Calculated properties

cuprite cuprous oxide (under +4.5% shear between [110] and [001]) was studied in PET-OMat-S+D3(BJ) (machine-learned potential), where its strain-induced change in total energy equals -0.822 meV per atom and its shear stress equals -0.695 GPa.
Within MS0, rhombohedral arsenic telluride is found to have a computed minimum direct band gap of 0.231 eV. When As2Te3 (C2/m) is measured, the band gap is 1.0 eV (298 K).
orthorhombic La2PtGe (space group Amm2, no. 38) was studied in HISS, where its lowest zone-center optical phonon frequency (negative if imaginary) equals 68.12 cm⁻¹.
Within DFT (r2SCAN), tetragonal Ti4RhPd (space group P4/mmm, no. 123) is found to have a D_calc of 7.124 g/cm³, a mean nearest-neighbour distance of 2.706 Å, a lattice parameter a of 3.064 Å, a c-axis length of 9.953 Å and a mean distance between the palladium site and the 12 closest atoms of 2.841 Å.